formula & system & method & remark & result \\
\hline
hydroxylated monoclinic HfO$_2$($\bar{1}$11) surface (2.3 terminal OH/nm², 2.3 bridging OH/nm²) & C atom (bonded to 2 F and C) of intact adsorbed hexafluorobutadiene, adsorbate coverage of 0.76 per nm² & r2SCAN ΔSCF on r2SCAN+rVV10 geometries & not checked against measurements; a bond of the surface opens & C 1s XPS chemical shift referenced to the C atom bonded to C and 2 F in the free C$_4$F$_6$ molecule -1.62 eV; initial-state contribution to the C 1s core-level shift relative to C bonded to 2 F and C in gas-phase C$_4$F$_6$ -0.47 eV; relaxation contribution to the C 1s chemical shift, referenced to carbon bonded to 2 F and one C in the free C$_4$F$_6$ molecule -1.15 eV \\
H$_2$S on pristine β-Mo$_2$N-type tetragonal W$_2$N(001) & adsorbed as the whole molecule, 0.68 per square nanometre & vdW-DF2 & the same calculation in r2SCAN+rVV10 missed its lab check; the clean slab may have lower forms; the surface is metastable, as it has a lower form; at best metastable, as a reacted form is lower in r2SCAN+rVV10; a bond of the surface opens & adsorption energy (negative if bound) -0.64 eV \\